First-principles data

Q: What does r2SCAN with spin–orbit coupling give for electron carriers in cubic Rb$_{2}$TiF$_{6}$ (remark: The electrons are so heavy that they may hop rather than move in bands, which the calculation assumes)?
A: The maximum S²σ/τ at 300 K is 4.4 ×10¹⁰ W/(m K² s), the maximum S²σ/τ at 600 K is 2.8 ×10¹⁰ W/(m K² s) and the maximum S²σ/τ at 900 K is 1.9 ×10¹⁰ W/(m K² s).

Q: What does r2SCAN give for Ca$_{2}$ZnO$_{3}$ (Immm) (remark: has imaginary modes; without LO-TO splitting)?
A: The highest optical phonon frequency at Γ is 475 cm^-1.